First-principles data

TiO$_2$:Hf (rutile, 1 Hf_Ti in 8 f.u.) (monodomain C2/m phase under (001) epitaxial strain of 0%, referred to ideal rutile axes a ≤ b, fixed-strain response at 0 K) was studied in r2SCAN+rVV10 with PBEsol's Born charges and ε∞ (remark: this method missed its lab check; undoped rutile TiO2 comes out much too soft), where its minimum eigenvalue of the total (electronic + ionic) dielectric tensor equals 157, its middle eigenvalue of the static dielectric tensor equals 181 and its static relative permittivity ε$_r$ (maximum principal value) equals 260.

perovskite-type CaTiO$_3$ in which lanthanum replaces 1 of the calcium atoms and aluminum replaces 1 of the titanium atoms in 8 formula units (one quasi-random atomic arrangement, lattice vectors frozen at their stress-free values, symmetry P1, pseudo-cubic axes a, b, c from shortest to longest, one domain at 0 K) was studied in DFT (LDA) (remark: the same calculation in r2SCAN+rVV10 missed its lab check; functionals disagree over twofold along one direction; r2SCAN+rVV10 overestimates undoped CaTiO3's permittivity), where its minimum eigenvalue of the total (electronic + ionic) dielectric tensor equals 112, its middle eigenvalue of the static dielectric tensor equals 134 and its static relative permittivity ε$_r$ (maximum principal value) equals 157.

Within DFT (LDA), rutile TiO2 with 2 Al for Ti and 1 O vacancy in 8 formula units (lowest arrangement found, (100) film at -2% biaxial strain, space group P1, the ideal rutile cell's axes, single domain at 0 K and fixed strain) (remark: the same calculation in r2SCAN+rVV10 missed its lab check; undoped rutile TiO2 comes out much too soft) is found to have a minimum eigenvalue of the total (electronic + ionic) dielectric tensor of 26.1, a middle eigenvalue of the static dielectric tensor of 38.9 and a static relative permittivity ε$_r$ (maximum principal value) of 54.3.

Within DFT (LDA), rutile-structured TiO$_2$ with 2 aluminum substituted for titanium and 1 missing oxygen atom per 16 formula units (lowest arrangement found, (100) film at -1% biaxial strain, space group Cm, the ideal rutile cell's axes, single domain at 0 K and fixed strain) (remark: the same calculation in r2SCAN+rVV10 missed its lab check; the rutile cell can't hold a distortion that may lower it; undoped rutile TiO2 comes out much too soft) is found to have a minimum eigenvalue of the total (electronic + ionic) dielectric tensor of 54.4, a middle eigenvalue of the static dielectric tensor of 88.3 and a static relative permittivity ε$_r$ (maximum principal value) of 218.

rutile-type TiO$_2$ with 1 substitutional In on the Ti sublattice and 1 interstitial H per 8-formula-unit cell (stress-free P1 phase, most stable arrangement tested, ideal rutile frame with a ≤ b, single-domain state at fixed strain and 0 K) was studied in DFT (LDA) (remark: the same calculation in r2SCAN+rVV10 missed its lab check; undoped rutile TiO2 comes out much too soft), where its minimum eigenvalue of the total (electronic + ionic) dielectric tensor equals 51.1, its middle eigenvalue of the static dielectric tensor equals 75.8 and its static relative permittivity ε$_r$ (maximum principal value) equals 113.

Ti-site-substituted SrTiO$_3$ in the perovskite structure (1 Zr per 4 f.u.) ((110) epilayer with -2% strain along both in-plane directions, space group P1, referred to pseudocubic axes a ≤ b, monodomain, constant strain, 0 K) was studied in r2SCAN+rVV10 with PBEsol's Born charges and ε∞ (remark: this method missed its lab check; for one orientation of the dopants; the cell is polar, so this may be a frozen ferroelectric's response; omits the quantum motion that keeps real SrTiO3 non-polar), where its minimum eigenvalue of the total (electronic + ionic) dielectric tensor equals 64.6, its middle eigenvalue of the static dielectric tensor equals 94.6 and its static relative permittivity ε$_r$ (maximum principal value) equals 249.

Within DFT (LDA), a MgO/BeO superlattice (rock salt, (001) orientation) (4 and 2 cation planes in turn, stress-free, space group Pmn21, pseudocubic axes a ≤ b, single domain at 0 K and fixed strain) (remark: not checked against measurements; the rock-salt cell is probably only metastable; r2SCAN+rVV10 misses the rise in permittivity seen in real (Be,Mg)O films) is found to have a minimum eigenvalue of the total (electronic + ionic) dielectric tensor of 10.1, a middle eigenvalue of the static dielectric tensor of 10.5 and a static relative permittivity ε$_r$ (maximum principal value) of 11.3.

Within DFT-PBEsol, SrTiO$_3$ in its perovskite form ((001) film at +0.5% biaxial strain, space group Ima2, pseudocubic axes a ≤ b, single domain at 0 K and fixed strain) (remark: the same calculation in r2SCAN+rVV10 missed its lab check; a very soft mode makes the permittivity uncertain normal to the film; the cell is polar, so this may be a frozen ferroelectric's response; its symmetry isn't settled; omits the quantum motion that keeps real SrTiO3 non-polar) is found to have a minimum eigenvalue of the total (electronic + ionic) dielectric tensor of 100, a middle eigenvalue of the static dielectric tensor of 389 and a static relative permittivity ε$_r$ (maximum principal value) of 880.

rutile TiO$_2$ ((110) epi film, 25% of full strain to IrO$_2$, SG P42/mnm, ideal rutile axes a ≤ b, single domain, 0 K, const. strain) was studied in r2SCAN+rVV10 with PBEsol's Born charges and ε∞ (remark: this method missed its lab check; functionals disagree on whether it's polar; its symmetry isn't settled; one mode may be slightly unstable; undoped rutile TiO2 comes out much too soft), where its minimum eigenvalue of the total (electronic + ionic) dielectric tensor equals 460, its middle eigenvalue of the static dielectric tensor equals 474 and its static relative permittivity ε$_r$ (maximum principal value) equals 11880.

Within r2SCAN+rVV10 with PBEsol's Born charges and ε∞, TiO$_2$:Si (rutile, 1 Si_Ti in 8 f.u.) (monodomain C2/m phase under (001) epitaxial strain of -2%, referred to ideal rutile axes a ≤ b, fixed-strain response at 0 K) (remark: this method missed its lab check; undoped rutile TiO2 comes out much too soft) is found to have a minimum eigenvalue of the total (electronic + ionic) dielectric tensor of 71.5, a middle eigenvalue of the static dielectric tensor of 94.9 and a static relative permittivity ε$_r$ (maximum principal value) of 104.

Ti-site-substituted CaTiO$_3$ in the perovskite structure (5 Hf per 8 f.u.) (one quasi-random atomic arrangement, lattice vectors frozen at their stress-free values, symmetry P1, pseudo-cubic axes a, b, c from shortest to longest, one domain at 0 K) was studied in DFT-PBEsol (remark: the same calculation in r2SCAN+rVV10 missed its lab check; the cell is polar, so this may be a frozen ferroelectric's response; r2SCAN+rVV10 overestimates undoped CaTiO3's permittivity), where its minimum eigenvalue of the total (electronic + ionic) dielectric tensor equals 32.6, its middle eigenvalue of the static dielectric tensor equals 40.2 and its static relative permittivity ε$_r$ (maximum principal value) equals 46.3.

Within DFT-PBEsol, a perovskite SrTiO$_3$ supercell of 8 formula units with 1 Ti replaced by Y and 1 H added interstitially (lowest-energy configuration found, zero stress, space group P1, pseudocubic axes a ≤ b ≤ c, single-domain response at 0 K and constant strain) (remark: the same calculation in r2SCAN+rVV10 missed its lab check; the cell is polar, so this may be a frozen ferroelectric's response; omits the quantum motion that keeps real SrTiO3 non-polar) is found to have a minimum eigenvalue of the total (electronic + ionic) dielectric tensor of 35.6, a middle eigenvalue of the static dielectric tensor of 64.8 and a static relative permittivity ε$_r$ (maximum principal value) of 81.3.

the Ruddlesden–Popper (RP) compound Sr$_4$Ti$_3$O$_{10}$ ((001) film at +2% biaxial strain, space group Aea2, the ideal Ruddlesden-Popper cell's axes a ≤ b, single domain at 0 K and fixed strain) was studied in DFT (LDA) (remark: the same calculation in r2SCAN+rVV10 missed its lab check; the cell is polar, so this may be a frozen ferroelectric's response), where its minimum eigenvalue of the total (electronic + ionic) dielectric tensor equals 28.5, its middle eigenvalue of the static dielectric tensor equals 87.4 and its static relative permittivity ε$_r$ (maximum principal value) equals 124.

Within DFT-PBEsol, a rutile TiO$_2$/SiO$_2$ (101) superlattice (1 and 3 cation planes in turn, stress-free, space group P21, the ideal rutile cell's axes, single domain at 0 K and fixed strain) (remark: the same calculation in r2SCAN+rVV10 missed its lab check; functionals disagree on how polar it is; the cell is polar, so this may be a frozen ferroelectric's response; undoped rutile TiO2 comes out much too soft) is found to have a minimum eigenvalue of the total (electronic + ionic) dielectric tensor of 14.8, a middle eigenvalue of the static dielectric tensor of 44.9 and a static relative permittivity ε$_r$ (maximum principal value) of 46.6.

Within DFT-PBEsol, rutile TiO2 ((101) film strained 50% of the way to the lattice of MoO2, space group P1, the ideal rutile cell's axes, single domain at 0 K and fixed strain) (remark: the same calculation in r2SCAN+rVV10 missed its lab check; undoped rutile TiO2 comes out much too soft) is found to have a minimum eigenvalue of the total (electronic + ionic) dielectric tensor of 129, a middle eigenvalue of the static dielectric tensor of 168 and a static relative permittivity ε$_r$ (maximum principal value) of 461.

Within DFT (LDA), TiO$_2$:Si (rutile, 1 Si_Ti in 8 f.u.) ((101) epilayer on IrO$_2$ with no misfit relaxation, P-1 structure, axes of the rutile prototype, monodomain, 0 K, strain held constant) (remark: the same calculation in r2SCAN+rVV10 missed its lab check; undoped rutile TiO2 comes out much too soft) is found to have a minimum eigenvalue of the total (electronic + ionic) dielectric tensor of 73.7, a middle eigenvalue of the static dielectric tensor of 91.0 and a static relative permittivity ε$_r$ (maximum principal value) of 129.

Within r2SCAN+rVV10 with PBEsol's Born charges and ε∞, rutile TiO2 with 1 Ca for Ti and 2 interstitial H in 8 formula units (lowest arrangement found, stress-free, space group Cm, the ideal rutile cell's axes a ≤ b, single domain at 0 K and fixed strain) (remark: this method missed its lab check; undoped rutile TiO2 comes out much too soft) is found to have a minimum eigenvalue of the total (electronic + ionic) dielectric tensor of 27.8, a middle eigenvalue of the static dielectric tensor of 47.0 and a static relative permittivity ε$_r$ (maximum principal value) of 101.

anatase TiO2 with 3 Ge for Ti in 8 formula units (one quasi-random cell, stress-free, space group P2, the ideal anatase cell's axes a ≤ b, single domain at 0 K and fixed strain) was studied in DFT-PBEsol (remark: the same calculation in r2SCAN+rVV10 missed its lab check), where its minimum eigenvalue of the total (electronic + ionic) dielectric tensor equals 19.4, its middle eigenvalue of the static dielectric tensor equals 26.3 and its static relative permittivity ε$_r$ (maximum principal value) equals 31.8.

rutile TiO$_2$ (commensurately strained (101) thin film on WO$_2$, film space group P1, ideal rutile frame, monodomain, mechanically clamped (constant strain), 0 K) was studied in DFT (LDA) (remark: the same calculation in r2SCAN+rVV10 missed its lab check; undoped rutile TiO2 comes out much too soft), where its minimum eigenvalue of the total (electronic + ionic) dielectric tensor equals 66.0, its middle eigenvalue of the static dielectric tensor equals 92.9 and its static relative permittivity ε$_r$ (maximum principal value) equals 192.

Within DFT-PBEsol, rutile TiO2 with 1 Mg for Ti and 1 O vacancy in 8 formula units (lowest arrangement found, (101) film clamped to the lattice of RuO2, space group P1, the ideal rutile cell's axes, single domain at 0 K and fixed strain) (remark: the same calculation in r2SCAN+rVV10 missed its lab check; for one orientation of the dopants; the cell is polar, so this may be a frozen ferroelectric's response; undoped rutile TiO2 comes out much too soft) is found to have a minimum eigenvalue of the total (electronic + ionic) dielectric tensor of 59.6, a middle eigenvalue of the static dielectric tensor of 68.4 and a static relative permittivity ε$_r$ (maximum principal value) of 105.

Within DFT-PBEsol, BaCeO$_3$ in its perovskite form (single-domain Pnma phase at 0 K, lattice fixed at its stress-free parameters, a ≤ b ≤ c in pseudocubic notation) is found to have a minimum eigenvalue of the total (electronic + ionic) dielectric tensor of 26.2, a middle eigenvalue of the static dielectric tensor of 28.5 and a static relative permittivity ε$_r$ (maximum principal value) of 28.7.

Within r2SCAN+rVV10 with PBEsol's Born charges and ε∞, anatase TiO2 with 2 Y for Ti and 2 F for O in 8 formula units (lowest arrangement found, stress-free, space group P-1, the ideal anatase cell's axes a ≤ b, single domain at 0 K and fixed strain) (remark: this method missed its lab check; the anatase cell is partly reconstructed) is found to have a minimum eigenvalue of the total (electronic + ionic) dielectric tensor of 22.7, a middle eigenvalue of the static dielectric tensor of 38.3 and a static relative permittivity ε$_r$ (maximum principal value) of 56.2.

Within DFT (LDA), anatase TiO2 with 2 Ga for Ti and 2 Sb for Ti in 8 formula units (lowest arrangement found, stress-free, space group P2, the ideal anatase cell's axes a ≤ b, single domain at 0 K and fixed strain) (remark: the same calculation in r2SCAN+rVV10 missed its lab check) is found to have a minimum eigenvalue of the total (electronic + ionic) dielectric tensor of 13.5, a middle eigenvalue of the static dielectric tensor of 18.3 and a static relative permittivity ε$_r$ (maximum principal value) of 25.0.

a rutile TiO$_2$/SnO$_2$ (101) superlattice (1 and 1 cation planes in turn, stress-free, space group Pc, the ideal rutile cell's axes, single domain at 0 K and fixed strain) was studied in DFT-PBEsol (remark: the same calculation in r2SCAN+rVV10 missed its lab check; the cell is polar, so this may be a frozen ferroelectric's response; undoped rutile TiO2 comes out much too soft), where its minimum eigenvalue of the total (electronic + ionic) dielectric tensor equals 24.1, its middle eigenvalue of the static dielectric tensor equals 38.0 and its static relative permittivity ε$_r$ (maximum principal value) equals 46.6.